DFT results

Q: What does our DFT code (PBEsol) give for WSe2: monolayer WSe2 with 2 Nb added, and 1 Se and 2 W removed, structure 5b5a2c?
A: The energy difference ΔE with respect to the starting configuration is -3.70 eV.

Q: What does B3LYP-D3(BJ) energies with OrbMol vibrations in transition-state theory give for Si(OMe)(NMe2)3 at 220 °C?
A: The log10 of the oxide selectivity is 9.56.

Q: What does DFT-PBE give for YNbN2 (R-3m)?
A: The mass per unit volume is 7.06 g/cc, the decomposition energy (negative if stable) is 54 meV per atom, the cohesion energy is 6.80 eV/atom and the N(EF) is 0.39 per eV per atom.

Q: What does PBEsol barriers and modes in the five-frequency model give for Tl-doped Cu (dilute limit, +1.5 GPa, 480 °C) (remark: positive pressure is hydrostatic tension)?
A: The solute diffusion coefficient as log₁₀ D (D in cm²/s) is -13.41.

Q: What does VASP (PBEsol) give for NiSi2 (C1) at Si richness 0.8?
A: The relative surface area of {100} faces is 11.0 %, the relative surface area of the dominant facets is 62.5 %, the work function variability is 145 meV and the average surface stress is 2.15 N/m.

Q: What does r2SCAN+rVV10 give for BaSeS (#12)?
A: The mass per unit volume is 4.63 g/cc, the decomposition energy (negative if stable) is 49 meV per atom and the cohesion energy is 4.30 eV/atom.

Q: What does r2SCAN+rVV10 give for the NiInAsO6 (11-20) surface (#149)?
A: The ionisation potential from a semi-local functional is 8.22 eV and the electron affinity (semilocal DFT) is 6.65 eV.

Task: estimate the DFT-r2SCAN result for the AcPt2Si2 (101) surface (#12).
Answer: E_surf 1.13 J/m2

Q: What does DFT-r2SCAN give for Pt3Ga2Si4 (#164)?
A: The volume per atom is 16.3 Å³ per atom.

Q: What does r2SCAN+rVV10 give for NaZnAsO4 (P63)?
A: The calculated bandgap energy is 3.67 eV.

Task: estimate the DFT code (LDA, rigid bands) result for CN|Ge1Si2|H at +1.5% strain with 6×10¹² holes per cm².
Answer: electric-field-induced change in Eg 83 meV

Q: What does DD-r2SCANH with spin-orbit coupling give for beta-tantalum oxynitride?
A: The calculated bandgap energy is 3.22 eV.
As measured, TaON (P21/c) has a band gap of 2.5 eV (approximate value).

Q: What does DFT-r2SCAN give for HfNF (#166)?
A: The calculated bandgap energy is 2.85 eV.

Task: estimate the r2SCAN+rVV10 result for Ca2SiB2O7 (P-421m).
Answer: mass per unit volume 3.34 g/cc, decomposition energy (negative if stable) -15 meV per atom and cohesion energy 6.62 eV/atom

Task: estimate the DFT-r2SCAN result for ZnBeS2 (#26).
Answer: net spin moment 0.00 μB/atom

Q: What does a learned potential, on a structure that the potential relaxed and DFT didn't give for Na3Al3P4O16 (#148)?
A: The V_MLIP (MLIP-relaxed geometry, not DFT-relaxed) is 10.72 Å³ per atom, the energy of formation ΔEf from a machine-learned interatomic potential at the geometry optimized with that potential rather than DFT is -2.841 eV/atom and the MLIP energy above competing phases (MLIP-relaxed structure, no DFT relaxation) is 52 meV per atom.